## V2NiAl2B2 (Cmmm)
rMS-RPBEl results
density of states within about 0.2 eV of the Fermi level: 0.609 states/eV per atom

## Nb3Co2Cu intermetallic (P4/mmm)
DFT (PBEsol) results
density of states within about 0.2 eV of the Fermi level: 0.985 states/eV per atom
shear modulus (Hill average): 54.75 GPa
Young's modulus (Hill average): 150.8 GPa
elastic constant C11: 303.9 GPa
elastic constant C12: 141.0 GPa
elastic constant C13: 167.9 GPa

## CsCl-type LaIn
vdW-DF3-opt2 results
density of states within about 0.2 eV of the Fermi level: 0.584 states/eV per atom
mean Fermi velocity: 3.286 10⁵ m/s

## Ta5Ru (Cmmm), +4.5% shear strain between [010] and [100]
rVV10 results
density of states within about 0.2 eV of the Fermi level: 0.794 states/eV per atom
energy relative to the unstrained cell: 8.276 meV/atom
shear stress: 3.546 GPa